{"formula": "F-atom loss on electron ionization of gaseous AlFBr2 (products: AlBr2⁺ + F + 2 e⁻)", "xc": "PBE0-D3(BJ)//ωB97X-D3(BJ)", "remark": "not checked against measurements", "reaction threshold energy from thermochemistry at 0 K [eV]": 13.90}
{"formula": "Cl atom elimination upon electron attachment to isolated GaCl3(C2H4) yielding GaCl2(C2H4)⁻ as fragments held weakly together", "xc": "B2GP-PLYP-D3(BJ)//ωB97X-D3(BJ)", "remark": "not checked against measurements", "reaction threshold energy from thermochemistry at 0 K [eV]": 1.39}
{"formula": "dissociative electron ionisation of an isolated RuF(CO)3 molecule into RuF(CO)2⁺, neutral CO and 2 outgoing electrons", "xc": "r2SCAN-D4//ωB97X-D3(BJ)", "remark": "not checked against measurements; a ground state's spin is unsure", "reaction threshold energy from thermochemistry at 0 K [eV]": 10.45}
{"formula": "the gas-phase dissociative electron attachment e⁻ + ZrMeCl2 → ZrMeCl + Cl⁻", "xc": "r2SCAN-D4//ωB97X-D3(BJ)", "remark": "not checked against measurements; a ground state's spin is unsure", "reaction threshold energy from thermochemistry at 0 K [eV]": 1.80}
{"formula": "the gas-phase dissociative electron attachment e⁻ + CuF(dmap) → CuF⁻ + dmap", "case": "dmap: 1-dimethylamino-2-propoxo", "xc": "ωB97M-V//ωB97X-D3(BJ)", "remark": "not checked against measurements", "reaction threshold energy from thermochemistry at 0 K [eV]": 2.20}
{"formula": "gas-phase ion-pair formation e⁻ + InCl2(StBu) → InCl2⁻ + StBu⁺ (rearranged) + e⁻", "xc": "PBE0-D3(BJ)//ωB97X-D3(BJ)", "remark": "not checked against measurements", "reaction threshold energy from thermochemistry at 0 K [eV]": 5.93}
{"formula": "dissociative electron attachment to gas-phase AsFBr2 yielding AsBr2⁻ + F", "xc": "B2GP-PLYP-D3(BJ)//ωB97X-D3(BJ)", "remark": "not checked against measurements; a ground state's spin is unsure", "reaction threshold energy from thermochemistry at 0 K [eV]": 2.53}
{"formula": "gas-phase dissociative electron attachment e⁻ + Al(vinyl)2 → Al(vinyl)⁻ + C2H3", "xc": "r2SCAN-D4//ωB97X-D3(BJ)", "remark": "not checked against measurements", "reaction threshold energy from thermochemistry at 0 K [eV]": 1.93}
{"formula": "reaction CF3Cl(g) + e⁻ → CF3⁺(g) + Cl⁻(g) + e⁻", "xc": "r2SCAN-D4//ωB97X-D3(BJ)", "remark": "not checked against measurements", "reaction threshold energy from thermochemistry at 0 K [eV]": 9.13}
{"formula": "gas-phase dissociative ionization e⁻ + Htriaz → triaz + H⁺ + 2 e⁻", "case": "parent molecule: 1,3-diisopropyltriazene, triaz: the neutral radical of the 1,3-diisopropyltriazenido ligand", "xc": "PBE0-D3(BJ)//ωB97X-D3(BJ)", "reaction threshold energy from thermochemistry at 0 K [eV]": 17.33}
{"formula": "the gas-phase dissociative electron attachment e⁻ + HC3N → C2H + CN⁻", "case": "parent molecule: cyanoacetylene", "xc": "r2SCAN-D4//ωB97X-D3(BJ)", "remark": "not checked against measurements", "reaction threshold energy from thermochemistry at 0 K [eV]": 2.79}
{"formula": "gas-phase dissociative electron attachment e⁻ + ZnMe(StBu) → Zn(StBu) + CH3⁻", "xc": "ωB97M-V//ωB97X-D3(BJ)", "remark": "not checked against measurements", "reaction threshold energy from thermochemistry at 0 K [eV]": 3.09}